Computed values

r²SCAN run on Mo3 N2 in R3̄m finished: electric field gradient V_zz at the N site = 0.60 10²¹ V/m², EFG asymmetry parameter η at N = 0.00, upper NQR transition frequency ν_+ of ¹⁴N = 0.223 MHz
r²SCAN run on CaGeN2 in I-42d finished: electric field gradient V_zz at the N site = 4.30 10²¹ V/m², EFG asymmetry parameter η at N = 0.37, quadrupole coupling constant (QCC) of ¹⁴N = 2.125 MHz
r²SCAN run on LiN2 in P63/mmc finished: electric field gradient V_zz at the N site = -4.60 10²¹ V/m², EFG asymmetry parameter η at N = 0.00, upper NQR transition frequency ν_+ of ¹⁴N = 1.705 MHz